First-principles data

| compound | symmetry | system | theory | wavenumber of the lowest-lying optical phonon at the Brillouin zone centre (negative if imaginary) [1/cm] |
|---|---|---|---|---|
| C6H4ClNO2 | P1, No. 1 | at 2 GPa | rVV10 | 80.32 |